First-principles data

| compound | symmetry | functional | result |
|---|---|---|---|
| triclinic Ca2Mo3O8 | P-1, no. 2 | r2SCAN+U | effective mass of holes at 6° to the b-axis 1.3 m_e; hole effective mass m_h* at 6° from [100] 5.2 m_e; hole effective mass at 4° from the c* axis 10 m_e |
| trigonal YPdTeO6 | P-31c, no. 163 | r²SCAN | effective mass of holes in the a–b plane 4.0 m_e |